DFT results

* the reaction AlCl* + H* → Al* + HCl* on Ir(111): harmonic transition-state theory on RPBE//rev-vdW-DF2 (remark: no saddle was found on the path) log10 of the forward rate constant in s⁻¹ at 200 °C, per site at unit coverages -12.2, log10 of the forward rate constant in s⁻¹ at 300 °C, per site at unit coverages -7.6, log10 of the forward rate constant in s⁻¹ at 400 °C, per site at unit coverages -4.2, log10 of the reverse rate constant in s⁻¹ at 300 °C, per site at unit coverages 13.1
* the reaction Ru(acac)2(CO)2* → Ru(acac)2(CO)* + CO* on Ru/Si-terminated CsCl-type RuSi(110), acac: acetylacetonate: harmonic transition-state theory on RPBE//rev-vdW-DF2 (remark: the reactant is unbound in this method, so this means little) lg(k_fwd/s⁻¹) at 200 °C 6.2, lg(k_fwd/s⁻¹) at 300 °C 7.3, lg(k_fwd/s⁻¹) at 400 °C 8.1
* surface reaction NH(ads) → H(ads) + N(ads) on Al/Sc-terminated Al3Sc(111): harmonic transition-state theory on optB88-vdW//rev-vdW-DF2 (remark: the same calculation in rev-vdW-DF2 missed its lab check on barriers) lg(k_fwd/s⁻¹) at 200 °C -3.5, lg(k_fwd/s⁻¹) at 300 °C -0.6, lg(k_fwd/s⁻¹) at 400 °C 1.5, log10 of the reverse rate constant in s⁻¹ at 300 °C, per site at unit coverages 1.3
* AlF2(ads) → AlF(ads) + F(ads) on Al-terminated Al3Ti(110): harmonic transition-state theory on rev-vdW-DF2 (remark: this method missed its lab check on barriers) lg(k_fwd/s⁻¹) at 200 °C 6.9, lg(k_fwd/s⁻¹) at 300 °C 8.0, lg(k_fwd/s⁻¹) at 400 °C 8.8, log10 of the reverse rate constant in s⁻¹ at 300 °C, per site at unit coverages 12.2
* decomposition of surface-bound SiHI2 to surface-bound SiHI and iodine adatom on Mo(111): harmonic transition-state theory on rev-vdW-DF2 (remark: this method missed its lab check on barriers; the saddle is mainly another motion than the bond's breaking; a reactant or product has no intact minimum; further bonds break past the saddle) lg(k_fwd/s⁻¹) at 200 °C 12.1, lg(k_fwd/s⁻¹) at 300 °C 12.2, lg(k_fwd/s⁻¹) at 400 °C 12.2
* the reaction C2* → 2 C* on Si-terminated C49-TiSi2(021) (axes a < c < b): harmonic transition-state theory on RPBE//rev-vdW-DF2 lg(k_fwd/s⁻¹) at 200 °C 2.9, lg(k_fwd/s⁻¹) at 300 °C 4.7, lg(k_fwd/s⁻¹) at 400 °C 6.0, log10 of the reverse rate constant in s⁻¹ at 300 °C, per site at unit coverages -1.6
* reaction AlCl* + H* → Al* + HCl* on Al/Rh-terminated RhAl(110): harmonic transition-state theory on rev-vdW-DF2 (remark: this method missed its lab check on barriers; no saddle, and the path may rise further) log10 of the forward rate constant in s⁻¹ at 200 °C, per site at unit coverages -10.3, log10 of the forward rate constant in s⁻¹ at 300 °C, per site at unit coverages -6.1, log10 of the forward rate constant in s⁻¹ at 400 °C, per site at unit coverages -3.2, log10 of the reverse rate constant in s⁻¹ at 300 °C, per site at unit coverages 12.8
* CH2CHC(O)CHC* + O* -> CHCHC(O)CHC* + OH* on Ru (0001): harmonic transition-state theory on rev-vdW-DF2 (remark: this method missed its lab check on barriers) log10 of the forward rate constant in s⁻¹ at 200 °C, per site at unit coverages -3.4, log10 of the forward rate constant in s⁻¹ at 300 °C, per site at unit coverages -0.5, log10 of the forward rate constant in s⁻¹ at 400 °C, per site at unit coverages 1.5, log10 of the reverse rate constant in s⁻¹ at 300 °C, per site at unit coverages 3.2
* the reaction Cu(acac)2* + H* → Cu(acac)* + Hacac* on Al-terminated θ-CuAl2(001), Hacac: acetylacetone (enol), acac: acetylacetonate: harmonic transition-state theory on r2SCAN+rVV10//rev-vdW-DF2 (remark: the same calculation in rev-vdW-DF2 missed its lab check on barriers; a bond is so stretched that an adsorbate may be little more than its pieces; the barrier may be far too high, as the path may not begin at the reactant's lowest pose) log10 of the forward rate constant in s⁻¹ at 200 °C, per site at unit coverages -7.4, log10 of the forward rate constant in s⁻¹ at 300 °C, per site at unit coverages -3.8, log10 of the forward rate constant in s⁻¹ at 400 °C, per site at unit coverages -1.2
* Al(C2H5)3(ads) + TiF4(ads) → Al(C2H5)3F(ads) + TiF3(ads) on Al-terminated γ-TiAl(110): harmonic transition-state theory on rev-vdW-DF2 (remark: this method missed its lab check on barriers; only an estimate, as no saddle converged) log10 of the forward rate constant in s⁻¹ at 200 °C, per site at unit coverages 4.3, log10 of the forward rate constant in s⁻¹ at 300 °C, per site at unit coverages 5.8, log10 of the forward rate constant in s⁻¹ at 400 °C, per site at unit coverages 6.9
* surface reaction CH3N(CH2)CH3* → CH3N(CH)CH3* + H* on the Ni-terminated δ-Ni2Si(100) surface (axes b < a < c): harmonic transition-state theory on rev-vdW-DF2 (remark: this method missed its lab check on barriers) lg(k_fwd/s⁻¹) at 200 °C 5.3, lg(k_fwd/s⁻¹) at 300 °C 6.6, lg(k_fwd/s⁻¹) at 400 °C 7.5, log10 of the reverse rate constant in s⁻¹ at 300 °C, per site at unit coverages 8.3
* surface reaction BN(ads) → B(ads) + N(ads) on Al/Ni-terminated NiAl(110): harmonic transition-state theory on rev-vdW-DF2 (remark: this method missed its lab check on barriers) lg(k_fwd/s⁻¹) at 200 °C -5.7, lg(k_fwd/s⁻¹) at 300 °C -2.5, lg(k_fwd/s⁻¹) at 400 °C -0.1, log10 of the reverse rate constant in s⁻¹ at 300 °C, per site at unit coverages 3.6